{"compound": "InGaTe2", "space_group": "P2/m", "system": "neutral O interstitial, 24-atom cell, from the pure elements", "method": "DFT-PBEsol", "remark": "doubtful: it includes the strain energy of another functional's geometry", "energy of formation [eV]": -1.20}
{"compound": "cristobalite-type BPO4", "system": "neutral Va_{P}, 30-site supercell, all Δμ = 0 relative to the elemental phases", "method": "DFT-PBE", "energy of formation [eV]": 11.69}
{"compound": "CrSiTe3", "space_group": "R-3", "system": "neutral Cr interstitial, 30-atom cell, from the pure elements", "method": "rVV10", "energy of formation [eV]": 1.61}
{"compound": "GeSiO4", "space_group": "Cmmm", "system": "neutral Va_{Si}, 24-site supercell, all Δμ = 0 relative to the elemental phases", "method": "DFT-PBE", "energy of formation [eV]": 13.54}
{"compound": "RuNiSi2", "space_group": "P21", "system": "neutral Si-on-Ni antisite, 32-atom cell, from the pure elements", "method": "DFT (r2SCAN)", "energy of formation [eV]": 3.09}
{"compound": "AlN", "system": "neutral Va_{N}, N-rich limit, 36-atom supercell", "method": "DFT (LDA)", "energy of formation [eV]": 6.65}
{"compound": "MoVS4", "space_group": "P-6m2", "system": "neutral Va_{S} (next to 3 Mo), 24-site supercell, all Δμ = 0 relative to the elemental phases", "method": "DFT (LDA)", "remark": "doubtful: it includes the strain energy of another functional's geometry", "energy of formation [eV]": 3.62}
{"compound": "W4Ge3Si5", "space_group": "Amm2", "system": "neutral W vacancy (next to 6 Ge and 4 Si), 24-atom cell, from the pure elements", "method": "PET-OMat-S (machine-learned potential)", "energy of formation [eV]": 2.57}